Calculated properties

[Mo(NH3)(OH)(H2O)4]2+ cation in aqueous media, quartet state, octahedral geometry
functional: B3LYP-D4/C-PCM with 12 explicit outer waters
mean molybdenum–ammonia bond length: 2.194 angstrom
average Mo–O(hydroxide) bond length: 2.056 angstrom
mean bond length ⟨Mo–Ow⟩: 2.172 angstrom
number of solute–outer water hydrogen bonds with the solute as donor: 10
number of HOH···solute hydrogen bonds from the outer waters: 4

[Mo(NH3)(H2O)5]³⁺(aq), quartet state, octahedral geometry
functional: B3LYP-D4/C-PCM with 12 explicit outer waters
mean molybdenum–ammonia bond length: 2.202 angstrom
mean bond length ⟨Mo–Ow⟩: 2.140 angstrom
number of solute–outer water hydrogen bonds with the solute as donor: 11
number of HOH···solute hydrogen bonds from the outer waters: 2

aqueous [MoO(NH3)(OH)3(H2O)], octahedral, doublet
functional: B3LYP-D4/C-PCM with 12 explicit outer waters
mean molybdenum–ammonia bond length: 2.210 angstrom
average Mo–O(oxo) bond length: 1.687 angstrom
average Mo–O(hydroxide) bond length: 1.996 angstrom
mean bond length ⟨Mo–Ow⟩: 2.370 angstrom
number of solute–outer water hydrogen bonds with the solute as donor: 6
number of HOH···solute hydrogen bonds from the outer waters: 5